DFT-PBEsol gives the (11-20) surface of HgCd2S2Se in #156 (d_slab = 4.2 Å) an ionization potential (IP) of 5.72 eV.
MACE-MPA-0 (machine-learned potential) predicts that beta-CuCl has a formation energy per atom of -0.48 eV per atom. Experiment gives CuCl (F-43m) a formation enthalpy of -137.2 kJ/mol.
DFT-PBE gives the (010) surface of AuAlS3 in Cc (22.5 Å film) an EA of 5.82 eV.
DFT-r2SCAN gives a neutral Ni-on-Pt antisite (next to 4 Mn, 4 Ni and 4 Pt) in Mn2Pt3Ni3 in P4mm (32-atom cell) a density of electronic states g(E) within roughly 0.4 eV on either side of the Fermi level of 0.587 states/eV per atom, a near-EF spin polarization of -21.32 %, a net spin magnetization integrated over the cell of 42.34 μB and a highest spin moment of any atom of 3.777 μB.
WC predicts that a neutral Ta vacancy in TaRu3 in Pm-3m (32-atom cell) has a density of electronic states g(E) within roughly 0.4 eV on either side of the Fermi level of 1.163 states/eV per atom.
DFT-PBEsol gives the (001) surface of rock-salt HfN in Fm-3m (6.8 Å film) (remark: doubtful: it includes the strain energy of another functional's geometry) an E_surf of 1.83 J/m2.
PBE+D3(BJ) predicts that a neutral Se vacancy defect (site 3 of 3) in HfSeTe in #156 (36-atom simulation cell) has a density of electronic states g(E) within roughly 0.4 eV on either side of the Fermi level of 0.346 states/eV per atom.
DFT-HSE06 gives a 2D form of AlCl3 in #12 (2 layers thick) an EA of 2.02 eV.
DFT-r2SCAN gives SnGe3Si8 in #1 (remark: doubtful: it includes the strain energy of another functional's geometry) a formation energy per atom of 0.04 eV per atom.
DFT-PBEsol gives a neutral Ga vacancy defect in zincblende GaN (32-atom simulation cell) a mean outward displacement of first-shell atoms from the defect site of 0.182 Å and a maximum displacement of a host atom from its unrelaxed position of 0.182 Å.
r2SCAN+rVV10 gives the (101) surface of CoSn2 in I4/mcm (6.1 Å film) a density of electronic states g(E) within roughly 0.2 eV on either side of the Fermi level of 0.625 states/eV per atom.
DFT-PBEsol predicts that a neutral N vacancy defect (site 5 of 6) in InGa5N6 in #156 (36-atom simulation cell) (remark: doubtful: the moment doesn't fit the electron count, so bands are partly filled on this k-mesh) has a net spin magnetization integrated over the cell of 0.875 μB and a highest spin moment of any atom of 0.088 μB.